Simulation summary

BaCu2InSe4 in I-42m by N12 -> formation energy from the elements -0.6 eV atom⁻¹
rhombohedral Mg<sub>3</sub>Rh<sub>4</sub>V in R-3m, No. 166 by HSE06 (remark: doubtful: it includes the strain energy of another functional's geometry) -> formation energy from the elements -0.7 eV atom⁻¹
Bi2Pd in Fm-3m by PET-MAD-S 1.6 (machine-learned potential) -> formation energy from the elements -0.2 eV atom⁻¹
monoclinic Ge<sub>4</sub>Ru<sub>2</sub>Y<sub>3</sub> in C2/m, No. 12 by HSE06 (remark: doubtful: it includes the strain energy of another functional's geometry) -> formation energy from the elements -0.9 eV atom⁻¹
MgYPdAu in F-43m by r2SCAN -> formation energy from the elements -0.8 eV atom⁻¹
orthorhombic magnesium indium telluride in Ama2, No. 40 by r2SCAN -> formation energy from the elements -0.6 eV atom⁻¹
trigonal C<sub>3</sub>Hf<sub>2</sub>V in P-3m1, No. 164 by LDA (remark: doubtful: it includes the strain energy of another functional's geometry) -> formation energy from the elements -0.8 eV atom⁻¹
Bi2AlGaO6 in Pcc2 by mBEEF (remark: doubtful: it includes the strain energy of another functional's geometry) -> formation energy from the elements -2.0 eV atom⁻¹
Zr4GeC2As in P-6m2 by r2SCAN+D3(BJ) -> formation energy from the elements -1.1 eV atom⁻¹
orthorhombic HfO<sub>5</sub>Sc<sub>2</sub> in Cmcm, No. 63 by SevenNet-l3i5+D3(BJ) (machine-learned potential) -> formation energy from the elements -3.6 eV atom⁻¹
tetragonal Pt<sub>5</sub>Rh<sub>4</sub> in I4/mmm, No. 139 by r2SCAN -> formation energy from the elements 0.0 eV atom⁻¹
orthorhombic Al<sub>2</sub>B<sub>3</sub>Ga<sub>3</sub>P<sub>8</sub> in P222, No. 16 by MACE-MPA-0 (machine-learned potential) -> formation energy from the elements -0.2 eV atom⁻¹